DFT results

Compound & Case & Functional & Remark & Activation barrier from the separately adsorbed reactants [eV] \\
\hline
the reaction Me-amd* + CH3CH2OH* → HMe-amd* + CH3CH2O* on Ir(111) & HMe-amd: N,N'-dimethylacetamidine, Me-amd: N,N'-dimethylacetamidinate & RPBE//rev-vdW-DF2 & the top lies below the separated reactants or products & 0.59 \\
reaction Mo(N(CH3)2)4* + H* → Mo(N(CH3)2)3* + HN(CH3)2* on Mo(110) & - & optB88-vdW//rev-vdW-DF2 & the same calculation in rev-vdW-DF2 missed its lab check & 1.42 \\